Calculated properties

G0W0@ωB97X-D3(BJ)//ωB97X-D3(BJ) run on gaseous InCl2(OPh), name: dichloro(phenoxo)indium (remark: not checked against measurements) finished: binding energy of occupied level 14, counted from the highest, with levels of like energy grouped = 17.4 eV, binding energy of occupied level 15, counted from the highest, with levels of like energy grouped = 19.4 eV, binding energy of occupied level 16, counted from the highest, with levels of like energy grouped = 20.0 eV, binding energy of occupied level 17, counted from the highest, with levels of like energy grouped = 23.1 eV, binding energy of occupied level 18, counted from the highest, with levels of like energy grouped = 23.7 eV, binding energy of occupied level 19, counted from the highest, with levels of like energy grouped = 24.6 eV